Simulation summary

Q: What does DFT-r2SCAN give for an O atom (bonded to 4 In; 3.95 Å from the defect) at interstitial H (charge -1; as a hydroxyl; nearest metals In at 2.6 Å, In at 2.6 Å, Zn at 2.7 Å, In at 2.7 Å and Zn at 2.7 Å) in amorphous In-Zn-O with In:Zn = 1:1 (remark: not checked against measurements; a learned potential made the glass; the structure isn't a minimum in HSE06; it may ionize in a larger cell; metals trap two of the electrons, and in HSE06 such forms are almost never as stable as charge +1; includes a lasting rearrangement of the glass; without the cell's charged background, about 0.2 eV higher per unit of positive charge; with the core hole its sign may differ)?
A: The O 1s XPS binding energy shift (initial-state approximation) referenced to the mean of all O sites in the defect-free film is -0.07 eV and the initial-state O 1s core-level shift (CLS) from the same atom's binding energy in the pristine structure is -0.81 eV.

Q: What does transition-state theory on rev-vdW-DF2//r2SCAN+rVV10 give for HfCl4 adsorbed on a full inhibitor layer of methanesulfonic acid (bound by MeSO3H + OH* → CH3SO3* + H2O; 3.4 per nm²), less one molecule per cell, on amorphous SiO2 with 4.1 OH per nm² (1.45 nm² cell) (remark: not checked against measurements; one patch of a glass that a learned potential made; the slab has a lower form; with estimated vibrations)?
A: The Arrhenius activation energy E_a,des for desorption of the intact molecule, T = 250 °C is 0.89 eV, the decadic logarithm of the molecular desorption rate constant in s⁻¹ at 150 °C is 7.3, the decadic logarithm of the molecular desorption rate constant in s⁻¹ at 250 °C is 9.3 and the decadic logarithm of the molecular desorption rate constant in s⁻¹ at 350 °C is 10.7.

Task: estimate the ωB97M-V//ωB97X-D3(BJ) result for the gas-phase dissociative electron attachment e⁻ + nPrCHO → CH2CHO⁻ + C2H5 (parent molecule: butanal) (remark: not checked against measurements).
Answer: 0 K thermochemical limit for the reaction 1.68 eV

Task: estimate the HSE06-D3(BJ)//r2SCAN+rVV10 result for the reaction O-H* + Hf(NMe2)4 → O-Hf(NMe2)3* + HNMe2 (Hf(NMe2)4 = tetrakis(dimethylamido)hafnium) at a full inhibitor layer of ethanol (bound by EtOH + OH* → C2H5O* + H2O; 3.4 per nm²) on amorphous MoO3, OH coverage 4.1 nm⁻² (native MoOx model) (supercell area of 1.46 nm²) (remark: not checked against measurements; from a constrained structure, not a true saddle; its electronic state is in doubt; may be too low, as electrons probably enter the slab's coarsely sampled conduction band; one patch of a glass that a learned potential made).
Answer: transition-state energy referenced to the reactants at infinite separation -0.84 eV and surface reaction barrier starting from the adsorbed state 0.87 eV